Computed values

[HSE06] wurtzite GaN, O_N-Vac_N pair, charge +1, spin 1/2, about Cs symmetry, nucleus: N with 4 Ga at 1.94 to 1.95 Å, 3.73 Å from the atom with the most spin, mean of 2 alike: isotropic part of the nitrogen-14 hyperfine tensor = 13.1 MHz, ¹⁴N dipolar HFCC A_dip (A∥ = A_iso + 2A_dip) = 1.44 MHz, C_Q(¹⁴N) = 0.38 MHz, asymmetry parameter of the electric-field-gradient (EFG) tensor = 0.53, spin-up minus spin-down electron count in the atom's Voronoi cell = 0.032 electrons, atomic s spin population ρ_s (PAW sphere) = 0.004 electrons
[r2SCAN] MgO [Fm-3m], Al on Mg's site next to B on Mg's site, in its lowest form at each charge (remark: the supercell may bias an open shell's anisotropy; not checked against measurements): lower bound over defect orientations of the formation energy change per unit tensile biaxial strain in the (001) plane, charge +1, Fermi level at VBM = 24 meV/%, max. slope of formation energy vs. (001) biaxial tensile strain across orientational variants of the defect, q = +1, E_F = VBM = 42 meV/%, rate of change of the formation energy with uniaxial-stress tensile strain along [110], q = +1, Fermi energy at the valence band edge, lowest value over orientations = -32 meV/%, upper limit over orientations of the formation energy vs. tensile strain slope, uniaxial stress along [110], charge +1, Fermi energy at the valence band edge = 72 meV/%
[PBEsol] Ta substituting for Al at the Σ3 (111)[1-10] symmetric tilt grain boundary in CsCl-type IrAl, one solute atom per 0.62 nm² (remark: not checked against measurements; the fracture surfaces are metastable): free-surface minus interface segregation energy per solute atom (Rice-Wang, negative = embrittling), with the solute at its as-cleaved surface site = 1.49 eV
[r2SCAN] HfO2 [Pca21], Sc on Hf's site next to Si on Hf's site, in its lowest form at each charge (remark: not checked against measurements): relaxation volume in charge state -2 with the Fermi level at the valence band maximum = 4.6 Å^3, relaxation volume in charge state -2 with the Fermi level at the conduction band minimum = 1.0 Å^3